When Co(PF3)4 on Co/Si-terminated CoSi(100) with 5.1 preadsorbed P atoms/nm² (1.56 nm² cell) is calculated with rev-vdW-DF2 (remark: this method missed its lab check on clean surfaces; the surface itself rearranges), the ΔEf [Co(s), HF(g), PH3(g), H2(g) reference] is -7.62 eV.
We ran HISS on an O vacancy near the interface of orthorhombic Hf0.5Zr0.5O2(100) on amorphous Al2O3 (0.8 Å into the orthorhombic Hf0.5Zr0.5O2 from interface 1, at a site bonded to 1 Al + 1 Hf + 1 Zr, Fermi level at the VBM of orthorhombic Hf0.5Zr0.5O2, against O2 molecules) (remark: one site in one model; not checked against measurements) and found that its defect formation energy E_f for q = +2 is -3.69 eV, its defect formation energy E_f for q = +1 is 1.48 eV and its defect formation energy E_f for q = 0 is 6.83 eV.
We ran optB88-vdW//rev-vdW-DF2 on OH adsorbed on Mo(321) precovered with 1.2 PhEt per nm² (1.67 nm² cell, PhEt: ethylbenzene) (remark: the same calculation in rev-vdW-DF2 missed its lab check on clean surfaces) and found that its ΔE_form (ref. H2O(g) and H2(g)) is -1.84 eV.
When interstitial H near the interface of Si3N4 on Si(001) (0.4 Å into the amorphous Si3N4 from interface 1, bonded to 1 N at charge +1, bonded to 1 Si at charge -1, Fermi level at the VBM of Si, against H2 molecules) is calculated with HSE06 (remark: one site in one model; its depth differs with its charge; not checked against measurements), the defect formation energy E_f for q = +1 is -0.39 eV.